Computed values

Formula, Space group, Case, Theory, Result
BTe3O3F15, P63/m, -1.5% biaxial strain in the (0001) plane, rVV10, conduction-band effective mass 1.11 m0
LiLuCl₄, No. 88, +1.2% biaxial strain in the (100) plane, HSE06, computed Eg^dir 6.283 eV
Cu₂HgIn₂S₅, No. 8, -, MACE-MPA-0 (machine-learned potential), V/N 23 Å3/atom
C₂₈H₃₀O₂S₂, No. 2, at 1.5 GPa, r2SCAN+D3(BJ), computed energy band gap 0.6 eV
C₁₈H₁₀I₂O₂S₂, No. 14, -, r2SCAN+D3(BJ), mass per unit volume 2.205 g/cm³; mean NN distance 1.288 Å; unit-cell edge length a 5.145 Å; lattice parameter b 16.28 Å; length of lattice vector c 10.53 Å; lattice parameter β (conventional cell) 100.1 °
Co₄Cu₃, No. 139, -, r2SCAN+SOC, computed energy band gap 0.0 eV
LiMgFeO₃, No. 44, +1.5% uniaxial strain along [001], HSE06, computed energy band gap 3.4 eV
AgNiSn, No. 216, -, PBEsol+DMFT, computed energy band gap 0.0 eV